trigonal ordered Hg0.125Zn0.875S0.75Se0.25 (space group P3m1) by PBEsol => calculated bandgap energy 0.97 eV
monoclinic strontium metatantalate (SrTa2O6) (space group C2/m) by HSE06 => calculated direct band gap 5.805 eV; vs measured: SrTa2O6 (orthorhombic, Pnma): band gap = 4.4 eV
chalcopyrite In0.5Ga0.5P by PBEsol (remark: doubtful) => average high-frequency dielectric constant 11.08, n_∞ (orientational average) 3.329
tetragonal ZnAu2 (space group I4/mmm) by PBEsol => calculated bandgap energy 0.00 eV
rhombohedral ScBiSb2S6 (space group R3m) by rVV10 (remark: without LO-TO splitting) => highest-frequency Γ mode without LO–TO splitting 301 cm-1
rhombohedral CdB2TiO6 (space group R-3) by r2SCAN (remark: without LO-TO splitting) => highest-frequency Γ mode without LO–TO splitting 1220 cm-1
CaMgSe2 (space group P4/mmm) by PET-OMAD-S+D3(BJ) (machine-learned potential) (remark: without LO-TO splitting) => highest-frequency Γ mode without LO–TO splitting 261 cm-1
Ga3AlN2P2 (space group P3m1), +1.5% uniaxial strain along [11-20] by LDA => near-Fermi-level density of states (DOS, window half-width ≈ 0.2 eV) 0.085 states/eV per atom
IrPt5Ni3 (space group P31m) by PET-OMat-S (machine-learned potential) => shear modulus (VRH average) 89.92 GPa, E_VRH 238.6 GPa, stiffness matrix element C11 385.4 GPa, stiffness matrix element C12 176.7 GPa, stiffness matrix element C13 151.6 GPa, stiffness matrix element C33 344.8 GPa
trigonal Al9Sc2Zr (space group P-3m1) by LDA => near-Fermi-level density of states (DOS, window half-width ≈ 0.4 eV) 0.331 states/eV per atom
AgZnVSO3 (space group P1) by BLYP => electron effective mass 1.61 m0
hexagonal Al2PtHf6 (space group P-62m), biaxial ε_∥ = -3%, (11-20) plane by r2SCAN (remark: without LO-TO splitting) => highest-frequency Γ mode without LO–TO splitting 341 cm-1
cubic VGaBa2O6 (space group Fm-3m), keeping the Ba2GaTaO6 lattice by LDA => calculated bandgap energy 1.42 eV
monoclinic ordered Cs0.5K0.5SbO2 (space group C2) by HSE06 => calculated bandgap energy 3.31 eV
monoclinic SrLi2Br4 (space group C2/m) by PBEsol => cell volume per atom 30.0 A^3/atom
tetragonal Sn3CuBa (space group I4mm) by PET-OMat-S (machine-learned potential) => compression modulus 47 GPa